1. KPtF6 (R-3m), Sr substituting for K, 12.5% Sr: r²SCAN+SOC electronic density of states near the Fermi level (within about 0.4 eV) 0.414 states/eV per atom